At the r²SCAN+rVV10 level, CsI4 (P21/c) shows a calculated band-gap energy of 1.89 eV.